Q: What does r2SCAN-D4/SMD//B3LYP-D4 with no outer waters give for [GeF(OH)$_5$]2- + HF = [GeF$_2$(OH)$_4$]2- + H$_2$O (aqueous) (remark: not checked against measurements, and ωB97M-V/SMD's mean absolute error on binding constants is 8.1 log units)?
A: The base-10 logarithm of the equilibrium constant at 25 °C is 11.2.

Q: What does PBE0-D3(BJ) give for the gas-phase reaction Al(Me-amd)(C2H5)2 → AlH(Me-amd)(C2H5) + C2H4 (Me-amd: N,N'-dimethylacetamidinate) (remark: the same calculation in ωB97M-V missed its lab check on main-group barriers)?
A: The transition-state enthalpy relative to reactants at 298 K, one step is 196.1 kJ/mol and the ΔS‡ at 298 K and 1 bar for one step is -15 J/(mol K).

Q: What does B2GP-PLYP-D3(BJ)//ωB97X-D3(BJ) give for gaseous ZrCpCl⁻ (quartet, anion of: chloro(cyclopentadienyl)zirconium) (remark: the doublet is spin-contaminated, so the true gap may differ much; a ground state's spin is unsure)?
A: The change in electronic energy from quartet to doublet is 0.06 eV.

Q: What does HSE06 give for the Si–vacancy complex (Si$_\text{Ga}$–Vac$_\text{Ga}$) in β-Ga$_2$O$_3$ (space group C2/m) (lowest-energy configuration for each charge state) (remark: not checked against measurements)?
A: The relaxation volume of the defect with charge -2, electron chemical potential at the VBM is -4.4 Å3, the relaxation volume ΔV$_{rel}$ of the -2 charge state, Fermi energy at the conduction band edge is -19.2 Å3, the dE_f/dε_∥ ((001) biaxial strain, tension positive, charge state -2, E$_F$ = E$_{VBM}$) is 189 meV/% and the first derivative of the defect formation energy with respect to tensile strain, [100] uniaxial stress, q = -2, Fermi level pinned at the top of the valence band is -88 meV/%.

Q: What does HISS give for interstitial hydrogen in amorphous indium gallium zinc oxide (In:Ga:Zn = 1:1:4) (structure 5, 156 atoms per cell, E$_F$ = E$_C$, μ = ½E(H$_2$)) (remark: a learned potential made the glass; not checked against measurements; includes a lasting rearrangement of the glass)?
A: The formation energy E$_f$ at the most favorable site for OH with two neighboring trapped electrons at charge -1 is -0.14 eV.

Task: estimate the rev-vdW-DF2 result for PF$_2$ on Mo(110).
Answer: shortest P-Mo distance (adsorbate P, surface Mo) 2.40 Å and F-P bond length of the adsorbed species 1.64 Å

Task: estimate the ωB97M-V//ωB97X-D3(BJ) result for the gas-phase dissociation SiO(OH)⁻ → Si(OH) + O⁻ (remark: not checked against measurements).
Answer: 0 K dissociation energy 6.79 eV

Task: estimate the r2SCAN+rVV10 result for a Si dangling bond (backed by three Si, a centre of the Pb family) near the interface of SiO$_2$ on pseudomorphic Si$_{0.75}$Ge$_{0.25}$(110) with the in-plane lattice constant of Si (0.9 Å into the Si0.75Ge0.25 from interface 1, total charge 0, reaction: Si• + HCl → Si-Cl + H) (remark: one path at one site in one model; the released atom ends up bonded, not free; not checked against measurements).
Answer: initial-state energy relative to the isolated neutral dangling bond and gas-phase HCl 0.56 eV, energy of the transition state with respect to the neutral dangling bond plus free HCl 0.74 eV and E(separated products) − E(separated reactants) 0.50 eV

Task: estimate the RPBE//rev-vdW-DF2 result for the reaction CH3OH* → CH3O* + H* on Ru(10-15).
Answer: E$_{TS}$ − E$_{IS}$, with the adsorbed reactant as initial state 0.58 eV and transition-state energy referenced to the vapour-phase reactant 0.17 eV

Task: estimate the HSE06 result for an interstitial Cu atom (Cu$_\text{i}$) in α-GeSe (space group Pnma) (remark: a lower state may be missing; less sure for a partly filled d or f shell; this method missed its lab check).
Answer: (+/-) transition level above the valence band 1.04 eV and (+/-) transition level below the conduction band 0.33 eV

Q: What does PBEsol ΔSCF on r2SCAN+rVV10 geometries give for a surface O atom (bonded to 2 H and Hf; donating 2 H bonds to O; 1.4 Å below the adsorbate-free surface's top heavy atom) beside intact adsorbed CF3COOH on amorphous HfO2 with 6.7 OH per nm² (coverage 0.84 per nm²) (remark: its lab check passed, but had no case like this; one small patch, and a learned potential made the glass; at best metastable, as a reacted form is lower; a bond of the surface opens)?
A: The O 1s binding energy (referenced to the vacuum level of the adsorbate-free surface, calibrated to one measured line) is 537.39 eV and the O 1s core-level shift with respect to the substrate line is 2.88 eV.

Task: estimate the B2GP-PLYP-D3(BJ)//ωB97X-D3(BJ) result for gaseous OsF6 (name: osmium hexafluoride) (remark: not checked against measurements).
Answer: IE_v 11.98 eV, adiabatic ionisation energy 12.01 eV, electron affinity at the fixed neutral geometry 5.11 eV, AEA 5.40 eV and vertical detachment energy of the anion 5.73 eV